Computed values

[ωB97M(2)//PBE0-D3(BJ)] gaseous MnCp2 (remark: a ground state's spin is unsure): energy of the doublet relative to the sextet = -104 kJ/mol
[CCSD(T)//ωB97X-D3(BJ)] neutral loss of NH2 on electron ionization of gaseous Bi(NH2)3 (products: Bi(NH2)2⁺ + NH2 + 2 e⁻) (remark: not checked against measurements): 0 K thermochemical threshold energy = 9.06 eV
[HSE06 on r2SCAN geometries] amorphous In-Ga-Zn oxide (In:Ga:Zn = 4:1:1), In atom (bonded to 5 O; 3.88 Å from the defect) at interstitial H (charge -1; as H on metal; nearest metals Zn at 1.7 Å, Ga at 1.7 Å, Zn at 2.3 Å, Zn at 2.7 Å and Ga at 3.1 Å) (remark: such values missed their lab check, which had only other elements; a learned potential made the glass; usually not the lowest form at this charge; the sign means little, as η is near 1): indium-115 quadrupolar coupling C_Q = 52 MHz
[transition-state theory on r2SCAN+rVV10 (no better than guessing on published processes)] clean copper (111) versus OH-terminated amorphous HfO2 (6.7 OH/nm²), initial uptake of (cyclopentadienyl)tris(dimethylamido)hafnium after the inhibitor 2,2,6,6-tetramethyl-3,5-heptanedione (enol) (100 Pa; a full layer wherever it stays), under 10 Pa of precursor (remark: this method missed its lab check on sticking probabilities; first steps on ideal surfaces, not a film's selectivity; one patch of a glass that a learned potential made; this approach missed its lab check on selectivity; uptake on Cu(111) is rough): log10 of the uptake selectivity for Cu(111) over HfO2 (ratio of rates) at 150 °C = 47.2